Calculated properties

hexagonal SiC (4H, P6₃mc) containing 7.6×10²⁰ Ge atoms/cm³ in place of 1.56% of the C atoms, periodically repeated neutral dopants, k site coordinated by 4 Si, r2SCAN lattice constants of the pristine host, site symmetry 3m, no SOC / HSE06 on r²SCAN geometries (remark: not checked against measurements; another form is close in energy, and other methods may prefer it; the valence band edge is ill-defined) / computed ⟨E⟩ − E_v of the impurity band in the bandgap 0.28 eV / computed offset from the valence band maximum to the bottom of the in-gap dopant band 0.12 eV / computed upper limit of the impurity-induced band of gap states above the valence band maximum (VBM) 0.45 eV / occupancy of the in-gap impurity band 100 % / Ge site-projected character of the impurity band (IB) within the bandgap 24 % / combined contribution of the sites adjacent to the Ge dopant to the in-gap defect band 17 %
cerium-doped SnO₂ (space group P42/mnm) with 4.17% of the tin substituted (1.1×10²¹ dopant atoms/cm³), neutral dopants in a periodic supercell, undoped r2SCAN lattice parameters, without SOC / TASK on r²SCAN geometries (remark: not checked against measurements) / computed ⟨E⟩ − E_v of the impurity band in the bandgap 2.67 eV / computed offset from the valence band maximum to the bottom of the in-gap dopant band 2.67 eV / computed upper limit of the impurity-induced band of gap states above the valence band maximum (VBM) 2.67 eV / occupancy of the in-gap impurity band 0.0 % / Ce site-projected character of the impurity band (IB) within the bandgap 100 % / combined contribution of the sites adjacent to the Ce dopant to the in-gap defect band 0.0 %
GaAs (F-43m) with 6.25% of the As atoms replaced by O (1.4×10²¹ cm⁻³), neutral dopants in a periodic supercell, undoped r2SCAN lattice parameters, without SOC / TASK on r²SCAN geometries (remark: not checked against measurements; its carriers are neither clearly free nor bound) / computed ⟨E⟩ − E_v of the impurity band in the bandgap 1.34 eV / computed offset from the valence band maximum to the bottom of the in-gap dopant band 0.40 eV / computed upper limit of the impurity-induced band of gap states above the valence band maximum (VBM) 1.57 eV / occupancy of the in-gap impurity band 50 % / O site-projected character of the impurity band (IB) within the bandgap 8 % / combined contribution of the sites adjacent to the O dopant to the in-gap defect band 36 %
P63mc 4H-SiC with 2.08% Sn occupancy of the C sublattice (1.0×10²¹ cm⁻³), neutral impurity under periodic boundary conditions, hexagonal-layer site surrounded by 4 Si, site-symmetry group 3m, cell held at the undoped r2SCAN lattice, without spin-orbit coupling / LAK on r²SCAN geometries (remark: not checked against measurements; another form is close in energy, and other methods may prefer it; the valence band edge is ill-defined) / computed ⟨E⟩ − E_v of the impurity band in the bandgap 0.69 eV / computed offset from the valence band maximum to the bottom of the in-gap dopant band 0.54 eV / computed upper limit of the impurity-induced band of gap states above the valence band maximum (VBM) 0.84 eV / occupancy of the in-gap impurity band 100 % / Sn site-projected character of the impurity band (IB) within the bandgap 34 % / combined contribution of the sites adjacent to the Sn dopant to the in-gap defect band 20 %